DFT results

InGaZnO4 (amorphous, quench rate = 270 K/ps), O atom (bonded to 2 In and 1 Ga; to 3 In and 1 Ga without the defect; 3.62 Å from the defect) at an O vacancy (charge +2; the missing O was bonded to 1 In, 1 Ga and 1 Zn; nearest metals Zn at 2.1 Å, In at 2.5 Å, Ga at 3.0 Å, Ga at 3.1 Å and Ga at 3.5 Å) / r2SCAN (remark: not checked against measurements; a learned potential made the glass; without the cell's charged background, about 0.2 eV higher per unit of positive charge; with the core hole its sign may differ) / initial-state O 1s binding-energy shift (relative to its element's mean in the defect-free film) -0.04 eV / initial-state O 1s binding-energy shift (relative to the same atom without the defect) 0.05 eV